With r²SCAN, we obtain for orthorhombic NbNi2Si in Pmn21 a crystal density of 7.86 g/cm3, an energy above the convex hull of competing phases of 76 meV per atom, a cohesive energy of the solid of 5.66 eV/atom and a D(EF) of 0.61 per eV per atom.
With r2SCAN+U+rVV10, we obtain for trigonal SnMnZn2O6 in P-31c a crystal density of 6.29 g/cm3 and an energy above the convex hull of competing phases of 36 meV per atom.
Calculations on trigonal HfNiBeS4 in P3m1 with r2SCAN+rVV10 yield a crystal density of 5.06 g/cm3, an energy above the convex hull of competing phases of 36 meV per atom, a cohesive energy of the solid of 5.21 eV/atom and a D(EF) of 0.07 per eV per atom.
Calculations on tetragonal silicon(IV) oxide in I41/amd with r²SCAN yield a crystal density of 3.90 g/cm3, an energy above the convex hull of competing phases of 213 meV per atom and a cohesive energy of the solid of 6.26 eV/atom. Experimentally, SiO2 (phase not stated) has a density of 2.65 g/cm³ (crystalline) and a cohesive energy of 1857 kJ/mol (atomisation enthalpy).
With r2SCAN+rVV10, we obtain for monoclinic Nb2SiO7 in P21 a crystal density of 4.09 g/cm3, an energy above the convex hull of competing phases of 30 meV per atom and a cohesive energy of the solid of 6.77 eV/atom.
With r²SCAN, we obtain for cubic Mn3P in Pm-3m a crystal density of 6.56 g/cm3, an energy above the convex hull of competing phases of 154 meV per atom, a cohesive energy of the solid of 3.53 eV/atom and a D(EF) of 0.54 per eV per atom. Experimentally, Mn3P (I-4) has a density of 6.7 g/cm³.
Calculations on triclinic GeNbO4 in P1 with r²SCAN yield a crystal density of 4.85 g/cm3, an energy above the convex hull of competing phases of 46 meV per atom and a cohesive energy of the solid of 5.93 eV/atom.
Calculations on tetragonal CoMn2 in I4/mmm with r²SCAN yield a crystal density of 7.45 g/cm3, an energy above the convex hull of competing phases of -79 meV per atom, a cohesive energy of the solid of 3.96 eV/atom and a D(EF) of 0.15 per eV per atom.
Calculations on W4Ge3 in P4/nmm with r²SCAN yield a crystal density of 14.75 g/cm3, an energy above the convex hull of competing phases of 120 meV per atom, a cohesive energy of the solid of 6.10 eV/atom and a D(EF) of 0.31 per eV per atom.
With r²SCAN, we obtain for CoRh2Si2 in P-3m1 a crystal density of 8.25 g/cm3, a cohesive energy of the solid of 5.65 eV/atom and a D(EF) of 0.269 per eV per atom.
With r²SCAN, we obtain for Ca2Cu5N3 in Pmm2 a crystal density of 5.55 g/cm3, an energy above the convex hull of competing phases of 44 meV per atom, a cohesive energy of the solid of 4.15 eV/atom and a D(EF) of 0.18 per eV per atom.
Calculations on rhombohedral Ni2Cu3Li3O8 in R-3m with r2SCAN+U yield a crystal density of 5.41 g/cm3 and an energy above the convex hull of competing phases of 39 meV per atom.
Calculations on V3AlC2 in P63/mmc with r²SCAN yield a crystal density of 5.18 g/cm3, an energy above the convex hull of competing phases of 5 meV per atom, a cohesive energy of the solid of 6.07 eV/atom and a D(EF) of 0.49 per eV per atom.
Calculations on cubic Sr4S3 in I-43m with r²SCAN yield a crystal density of 3.35 g/cm3, an energy above the convex hull of competing phases of 55 meV per atom and a cohesive energy of the solid of 4.35 eV/atom.
Calculations on trigonal FeMnZr in P3m1 with r²SCAN yield a crystal density of 7.17 g/cm3, an energy above the convex hull of competing phases of 61 meV per atom, a cohesive energy of the solid of 4.65 eV/atom and a D(EF) of 0.73 per eV per atom.
Calculations on orthorhombic FeMnSi5 in Amm2 with r²SCAN yield a crystal density of 4.55 g/cm3, an energy above the convex hull of competing phases of 67 meV per atom, a cohesive energy of the solid of 4.62 eV/atom and a D(EF) of 0.28 per eV per atom.
Calculations on monoclinic InSbO3 in P21/c with r2SCAN+rVV10 yield a crystal density of 6.73 g/cm3 and a cohesive energy of the solid of 4.45 eV/atom.
With r²SCAN, we obtain for rhombohedral Sn2Ba2Te in R-3m a crystal density of 5.47 g/cm3, an energy above the convex hull of competing phases of 13 meV per atom, a cohesive energy of the solid of 3.83 eV/atom and a D(EF) of 0.05 per eV per atom.
Calculations on CoGaGeO5 in P21/c with r2SCAN+U yield a crystal density of 5.81 g/cm3 and an energy above the convex hull of competing phases of 31 meV per atom.
With r2SCAN+rVV10, we obtain for tetragonal Al4Cu2Fe3Mg in P4/mmm (no spin) a crystal density of 5.73 g/cm3, a cohesive energy of the solid of 4.12 eV/atom and a D(EF) of 0.903 per eV per atom.
Calculations on orthorhombic dimagnesium silicate in Cmc21 with r²SCAN yield a crystal density of 3.85 g/cm3, an energy above the convex hull of competing phases of 208 meV per atom and a cohesive energy of the solid of 5.65 eV/atom. As measured, Mg2SiO4 (forsterite, Pnma) has a density of 3.2 g/cm³ (specific gravity).
With r²SCAN, we obtain for orthorhombic CrGe4 in Cmmm a crystal density of 6.57 g/cm3, an energy above the convex hull of competing phases of 69 meV per atom, a cohesive energy of the solid of 3.74 eV/atom and a D(EF) of 0.15 per eV per atom.
With r²SCAN, we obtain for monoclinic Ti2CoY2N5 in Cm a crystal density of 5.92 g/cm3, an energy above the convex hull of competing phases of 46 meV per atom, a cohesive energy of the solid of 6.18 eV/atom and a D(EF) of 0.01 per eV per atom.
Calculations on monoclinic TaBi2O5 in P21/c with r2SCAN+rVV10 yield a crystal density of 9.61 g/cm3, an energy above the convex hull of competing phases of 50 meV per atom and a cohesive energy of the solid of 5.55 eV/atom.